| Compound | Space group | Case | Functional | Remark | Result |
|---|---|---|---|---|---|
| carbon | Fd-3m, cubic | boron interstitial, charge -1, defect conc. 1E20 cm-3, w/o free-carrier scattering | r2SCAN + T-matrix and Boltzmann transport | this method missed its lab check on dopants that give free carriers | lattice thermal conductivity at 200 K 1730 W/(m K); lattice thermal conductivity at 400 K 601 W/(m K); lattice thermal conductivity at 600 K 467 W/(m K) |
| zirconium disilicide | Cmcm, orthorhombic | germanium replacing zirconium | r2SCAN meta-GGA | - | relaxation volume (216-site supercell) 5.1 Å³; distance from the defect atom to the nearest Si atom 2.56 Å; displacement of the Ge defect atom from the center of its site 0.50 Å; Bader charge of the Ge defect atom 0.03 e |
| model native oxide of Cu: Cu2O(100), bridging OH coverage 5.6 per nm² | - | reaction C6H6N* + H2O → aniline + OH* at a full inhibitor layer of aniline (bound by aniline + OH* → C6H6N* + H2O; 4.2 per nm²), in-plane cell area 1.43 nm², pressure of the gas 10 Pa | transition-state theory on rev-vdW-DF2//r2SCAN+rVV10 | r2SCAN+rVV10 missed its lab check on layers' densities and losses; a higher saddle may lie on the way; an unconfirmed saddle; the top comes before the co-reactant splits; with estimated vibrations | Arrhenius activation energy of the reaction from the adsorbed state (250 °C) 1.33 eV; log10 of the rate constant of the reaction from the adsorbed state in s⁻¹ (250 °C) 1.8; log10 of the reaction probability per collision (250 °C) -11.3 |
| amorphous phase of SiO2 | - | one NH3 molecule, at rest in the deepest energy well of a single cell, centered 2.28 Å from the closest atom of the undisturbed matrix, with a closest contact of 2.03 Å between N and Si | r2SCAN+rVV10 | a learned potential made the glass | harmonic wavenumber of the guest with the glass held still (7th highest mode) 790 cm-1; harmonic wavenumber of the guest with the glass held still (8th highest mode) 740 cm-1; harmonic wavenumber of the guest with the glass held still (9th highest mode) 360 cm-1; harmonic wavenumber of the guest with the glass held still (10th highest mode) 250 cm-1; harmonic wavenumber of the guest with the glass held still (11th highest mode) 240 cm-1; harmonic wavenumber of the guest with the glass held still (12th highest mode) 180 cm-1 |